Calculated properties

Within DFT-PBEsol, Pt2CuLi (space group No. 225) is found to have a bulk elastic modulus of 176 GPa.

TlInBi2S4 (space group No. 166) (1/1 superlattice) was studied in PET-OMat-S (machine-learned potential), where its bulk elastic modulus equals 43 GPa.